First-principles data

formula  case  functional  Nb-O Wiberg bond order (bond to the leaving group)
third intermediate in the aqueous cleavage of the Nb-O bond of NbO(OH)2-ONbO(OH)2 (a cluster model of Nb2O5) by H2O2 (keeping its O-O bond)  3 further explicit waters, etchant at 1 mol/L, a path on which the metal first binds the new group; at this point: with the bond whole and a new group other than water on the metal  ωB97M-V/SMD//B3LYP-D4  0.40